Calculated properties

[DFT (PBEsol)] Li8O2Br3Cl (Amm2): enthalpy of mixing ΔH_mix from the I4/mmm end members Li4OBr2 and Li4OCl2 = 3.412 meV atom⁻¹, harmonic average of the effective mass of holes over crystal directions = 1.571 m_e